DFT results

Formula	Symmetry	System	Functional	Result
NaAg2Cl3 (110) surface	I4/mmm	11.0 Å film	r2SCAN-L	electron affinity 3.49 eV
Sc2S3	Fddd	Pd substituting for Sc (site 1 of 2), 1 in 16	DFT-PBEsol	net spin moment of the cell 1 μB; largest spin moment on one atom 0.367 μB